Computed values

Formula, Space group, System, Functional, Average electron effective mass [m₀]
CBr4, Cmc21, -, rev-vdW-DF2, 1.80
C6H10N4O, #2, at 0.5 GPa, vdW-DF3-opt2, 2.48
GeIn2S4, #12, -, DFT (r2SCAN), 0.25
Sr2GeS3, C2/c, -, TASK, 0.79